Simulation summary

copper(I) telluride (C2/m, monoclinic) by r²SCAN → G 16 GPa, modulus of elasticity in tension 39 GPa
LaNi4Ru (Cmmm) by r²SCAN → E_form -0.2 eV/atom
Sc8V7O28(NO4) (I-42m, tetragonal) by HSE → calculated bandgap energy 4.0 eV
Mg2Rh2Hg (Cmcm, orthorhombic), (010)-oriented surface, sites: 2 by RPA, on RPBE's structures (remark: relaxed again to a volume 8% larger than its try's) → RPA adsorption energy of CO -0.05 eV
YNiIn2 (I4mm, tetragonal) by GGA-PBEsol → G 50 GPa, modulus of elasticity in tension 128 GPa
LaHI2 (P6_3/mmc, hexagonal) by r2SCAN+rVV10 → cell volume per atom 30 Å^3/atom
AgAl7F24 (P-1), no spin by r2SCAN0 → E_form -3.6 eV/atom
CuInPb2 (P4/nmm, tetragonal) by r²SCAN → ρ 9.85 g cm⁻³, signed distance to the hull of all other phases (positive above) 95 meV atom⁻¹, crystal binding energy relative to isolated atoms 2.92 eV/atom, total DOS at the Fermi energy 0.44 per eV per atom